1. Ge-I, Ga-vacancy complex, minimum-energy configuration at every charge state: DD-r2SCAN (remark: the spin is unsure) transition level above valence band (-1/-2) 0.40 eV, pressure coefficient of the transition level's height above the valence band (-1/-2) -5 meV/GPa, pressure coefficient of the transition level's depth below the conduction band (-1/-2) 53 meV/GPa
2. HfSiO4 [I41/amd], Al on Si's site next to Si on Hf's site, in its lowest form at each charge: DD-r2SCAN (remark: the pair may not be bound; not checked against measurements) transition level above valence band (-2/-3) 7.07 eV, pressure coefficient of the transition level's height above the valence band (-2/-3) 52 meV/GPa, pressure coefficient of the transition level's depth below the conduction band (-2/-3) -27 meV/GPa